Q: What does r2SCAN+D3(BJ)+SOC give for In3B5N8 [P3m1]?
A: The density of states within about 0.4 eV of the Fermi level is 0.238 states/eV per atom.

Q: What does DFT-PBEsol give for In2Ge2O7 [Fd-3m] (at 6 GPa)?
A: The lowest optical phonon at the zone centre (negative if imaginary) is 68.77 cm⁻¹, the mean electronic relative permittivity is 4.611, the long-wavelength refractive index (mean over directions) is 2.147 and the birefringence (extraordinary less ordinary index) is 0.000.

Q: What does rev-vdW-DF2 give for TiTe2 [P63/mmc] (using the MoTe2 cell parameters)?
A: The density of states at the Fermi level is 0.678 states/eV per atom.

Task: estimate the DFT-PBEsol result for Al2SbCl [R-3m].
Answer: formation energy -0.09 eV per atom

Q: What does DFT (LDA) give for In2SbAs [P-4m2]?
A: The formation energy is -0.13 eV per atom.

Q: What does PBE+D3(BJ) give for InGaSeTe [R3m] (+3% biaxial strain in the (0001) plane, other dimensions held)?
A: The energy relative to the unstrained cell is 13.18 meV/atom and the mean in-plane stress, positive in tension is 2.293 GPa.

Q: What does DFT-PBE give for CuZnNI [R3m]?
A: The density is 6.221 g/cm³, the mean distance to the nearest neighbour is 2.309 Å, the lattice constant a is 3.420 Å, the lattice constant c is 21.33 Å and the mean distance from the Cu site to its 3 nearest neighbours is 2.353 Å.

Task: estimate the PET-MAD-S 1.6 (machine-learned potential) result for Au2Ga2SeTe3 [Fmm2] (remark: doubtful: it relaxed to a cell whose proportions differ from the given one's by over 8%).
Answer: volume 24.7 Å³ per atom

Task: estimate the DFT-PBEsol result for pyrite-type PdSb2.
Answer: density of states within about 0.4 eV of the Fermi level 0.337 states/eV per atom

Q: What does DFT-PBE give for La2YLuO6 [P3m1] (uniaxially strained by +0.5% along [0001]) (remark: doubtful)?
A: The hole mass (harmonic mean over directions) is 1.216 m_e.

Task: estimate the PET-OMat-S (machine-learned potential) result for MoSi2C3 [P3m1].
Answer: shear modulus (Hill average) 94.24 GPa, Young's modulus (Hill average) 245.2 GPa, elastic constant C11 350.4 GPa, elastic constant C12 145.3 GPa, elastic constant C13 104.1 GPa and elastic constant C33 442.6 GPa

Task: estimate the DFT-PBE result for Ga5AlP6 [Cm] (+2% biaxial strain in the (001) plane).
Answer: hole mass (harmonic mean over directions) 0.235 m_e

Q: What does DFT-HSE06 give for SrTi2HfO6 [R32] (under an applied pressure of 1.5 GPa)?
A: The net magnetic moment is 0.20 μB per atom.

Q: What does DFT-PBE give for ScInAl2N4 [Pm] (uniaxially strained by +2.4% along [010]) (remark: doubtful)?
A: The hole mass (harmonic mean over directions) is 1.224 m_e.

Task: estimate the PW91 result for RbAgCl2 [P-3m1] (remark: without LO-TO splitting).
Answer: highest zone-center phonon frequency 171 cm⁻¹

Q: What does DFT-r2SCAN give for InGaZnO4 [R3m] (biaxially strained by -0.75% in the (0001) plane)?
A: The mean electron effective mass is 0.23 electron masses.
When unstrained InGaZnO4 (amorphous) is measured, the electron mass is 0.34 m_e.